## AlH<sub>3</sub>* on Al/Ni-terminated NiAl(110)
rev-vdW-DF2 results
shortest Al-Ni distance (adsorbate Al, surface Ni): 2.42 angstrom
shortest bond from adsorbate Al to surface Al: 2.64 angstrom
shortest H-Ni distance (adsorbate H, surface Ni): 1.56 angstrom
shortest H-Al distance (adsorbate H, surface Al): 1.77 angstrom
longest Al–H bond in the adsorbed species: 1.85 angstrom